{"compound": "K2Ti2F4BrCl3", "space_group": "I4mm", "method": "PBEsol", "alloy formation enthalpy from the P4/mmm parent compounds KTiF2Cl2 and KTiF2Br2 [meV per atom]": 1.859, "Hill-averaged Poisson ratio": 0.288, "longitudinal sound velocity vl (polycrystalline) [km/s]": 5.362, "transverse acoustic velocity vT in polycrystalline form [km/s]": 2.925, "θD from elastic constants [K]": 351.5}
{"compound": "KTiF2BrCl", "space_group": "I4/mmm", "method": "MS-PBEl", "remark": "doubtful: it includes the strain energy of another functional's geometry", "alloy formation enthalpy from the P4/mmm parent compounds KTiF2Cl2 and KTiF2Br2 [meV per atom]": 3.157}